Computed values

a thermal average over PBEsol's bands (fitted to HSE06's) predicts that MgAl2Si4C6 (space group P-3m1) (carriers: holes) has a m*h,cond (HSE06 bands) of 2.678 m₀.
a thermal average over PBEsol's bands (fitted to HSE06's, with spin-orbit coupling) predicts that w-boron arsenide (carriers: holes) has a m*h,cond (HSE06 bands) of 0.355 m₀.